Calculated properties

mBEEF gives Ta2Si (P-3m1) (-3% biaxial strain in the (10-10) plane, other dimensions held) a N(E) within ~0.2 eV of EF of 0.394 states/eV per atom, an average Fermi velocity of 5.923 10⁵ m/s, a strain energy of 43.13 meV per atom and a mean biaxial stress (tension positive) of -14.51 GPa. r2SCAN gives Ba2SrAs2O8 (R-3m) a lowest zone-centre optic mode frequency (negative when imaginary) of -37.72 1/cm, a direction-averaged optical dielectric constant of 3.249, a long-wavelength index of refraction (isotropic average) of 1.802 and a double refraction (ne − no) of 0.026.